We ran ωB97M-V/SMD//B3LYP-D4 with 12 explicit outer waters plus a DLPNO-CCSD(T) correction found without them on the aqueous equilibrium [Sc(OH)3(H2O)3] ⇌ [Sc(OH)4(H2O)2]⁻ + H⁺ (remark: the same calculation in ωB97M-V/SMD missed its lab check; the method's mean absolute error on like measurements is 1.9 log units) and found that its pKa value at 25 °C is 10.9. When the reaction [Sn(NH3)(H2O)5]²⁺ ⇌ [Sn(NH3)(OH)(H2O)3]⁺ + H2O + H⁺ in aqueous solution is calculated with LC-ωPBE-D3(BJ)/SMD//B3LYP-D4 with no outer waters and a literature proton hydration energy (remark: the same calculation in ωB97M-V/SMD missed its lab check; the method's mean absolute error on like measurements is 4.1 log units), the pKa value at 25 °C is 1.0. When the acid dissociation C2H4N3⁺ ⇌ C2H3N3 + H⁺ in water (ligand, in any protonation state: 1,2,4-triazole) is calculated with ωB97M-V/SMD//B3LYP-D4 with no outer waters and a literature proton hydration energy (remark: this method missed its lab check; the method's mean absolute error on like measurements is 3.0 log units), the pKa value at 25 °C is -1.4 and the standard molar Gibbs energy of reaction at 25 °C is -8.0 kJ/mol. We ran r²SCAN-D4/SMD//B3LYP-D4 with 12 explicit outer waters on the aqueous equilibrium H3P2O7⁻ ⇌ H2P2O7²⁻ + H⁺ (ligand, in any protonation state: pyrophosphate) (remark: the method's mean absolute error on like measurements is 2.0 log units; a species often fell apart among outer waters) and found that its pKa value at 25 °C is 2.4. We ran ωB97M-V/SMD//B3LYP-D4 with 12 explicit outer waters on the loss of H⁺ from the neutral complex [SnF2(H2O)] to give [SnF2(OH)]⁻ in water (remark: this method missed its lab check; the method's mean absolute error on like measurements is 1.6 log units) and found that its pKa value at 25 °C is 5.6 and its standard molar Gibbs energy of reaction at 25 °C is 32.1 kJ/mol. When the aqueous equilibrium [MoO2F3(H2O)]⁻ ⇌ [MoO2F3(OH)]²⁻ + H⁺ is calculated with LC-ωPBE-D3(BJ)/SMD//B3LYP-D4 with no outer waters and a literature proton hydration energy (remark: the same calculation in ωB97M-V/SMD missed its lab check; the method's mean absolute error on like measurements is 4.1 log units), the pKa value at 25 °C is 12.0. When the aqueous-phase conversion of [FeF3(H2O)3]⁻ to [FeF3(OH)(H2O)2]²⁻ with release of H⁺ is calculated with PBE0-D3(BJ)/SMD//B3LYP-D4 with 12 explicit outer waters (remark: the same calculation in ωB97M-V/SMD missed its lab check; the method's mean absolute error on like measurements is 2.2 log units), the pKa value at 25 °C is 13.3. We ran ωB97M-V/C-PCM//B3LYP-D4 with no outer waters and a literature proton hydration energy on the reaction [SiF4(OH)]⁻ + H2O ⇌ [SiF4(OH)2]²⁻ + H⁺ in aqueous solution (remark: the same calculation in ωB97M-V/SMD missed its lab check) and found that its pKa value at 25 °C is 16.6. We ran PBE0-D3(BJ)/SMD//B3LYP-D4 with 12 explicit outer waters on the loss of H⁺ from the neutral complex [MoO2(H2PO4)2(H2O)2] to give [MoO2(H2PO4)2(OH)(H2O)]⁻ in water (ligand, in any protonation state: phosphate) (remark: the same calculation in ωB97M-V/SMD missed its lab check; the method's mean absolute error on like measurements is 2.2 log units) and found that its pKa value at 25 °C is -0.4. We ran r²SCAN-D4/SMD//B3LYP-D4 with 12 explicit outer waters on [InCl(H2O)5]2+ = [InCl(OH)(H2O)4]+ + H+ (aqueous) (remark: the same calculation in ωB97M-V/SMD missed its lab check; the method's mean absolute error on like measurements is 2.6 log units) and found that its pKa value at 25 °C is 1.6. When the reaction [Mn(NH3)2(H2O)4]²⁺ ⇌ [Mn(NH3)2(OH)(H2O)2]⁺ + H2O + H⁺ in aqueous solution is calculated with PBE0-D3(BJ)/SMD//B3LYP-D4 with no outer waters and a literature proton hydration energy (remark: the same calculation in ωB97M-V/SMD missed its lab check; the method's mean absolute error on like measurements is 4.1 log units), the pKa value at 25 °C is 12.8. When the reaction [Sb(OH)3] + H2O ⇌ [Sb(OH)4]⁻ + H⁺ in aqueous solution is calculated with r²SCAN-D4/SMD//B3LYP-D4 with no outer waters and a literature proton hydration energy (remark: the same calculation in ωB97M-V/SMD missed its lab check; the method's mean absolute error on like measurements is 4.0 log units), the pKa value at 25 °C is 15.9. When the loss of H⁺ from the neutral complex [MoOCl(OH)2(H2O)2] to give [MoOCl(OH)3(H2O)]⁻ in water is calculated with r²SCAN-D4/SMD//B3LYP-D4 with 12 explicit outer waters (remark: the same calculation in ωB97M-V/SMD missed its lab check; the method's mean absolute error on like measurements is 2.6 log units), the pKa value at 25 °C is 3.0. When the aqueous equilibrium [Ru(C6H5O7)(H2O)3] ⇌ [Ru(C6H5O7)(OH)(H2O)2]⁻ + H⁺ (ligand, in any protonation state: citrate) is calculated with r²SCAN-D4/SMD//B3LYP-D4 with no outer waters and a literature proton hydration energy (remark: the same calculation in ωB97M-V/SMD missed its lab check; the method's mean absolute error on like measurements is 4.0 log units), the pKa value at 25 °C is 4.4. When the reaction [Ga(H2O)6]³⁺ ⇌ [Ga(OH)(H2O)5]²⁺ + H⁺ in aqueous solution is calculated with ωB97M-V/SMD//B3LYP-D4 with 12 explicit outer waters (remark: this method missed its lab check; the method's mean absolute error on like measurements is 1.6 log units; a structure keeps a stray imaginary mode), the pKa value at 25 °C is 2.2 and the standard molar Gibbs energy of reaction at 25 °C is 12.7 kJ/mol. When the solution-phase equilibrium [CoCl(H2O)5]⁺ ⇄ [CoCl(OH)(H2O)3] + H⁺ + H2O (solvent: water) is calculated with ωB97M-V/C-PCM//B3LYP-D4 with no outer waters and a literature proton hydration energy (remark: the same calculation in ωB97M-V/SMD missed its lab check), the pKa value at 25 °C is 8.6.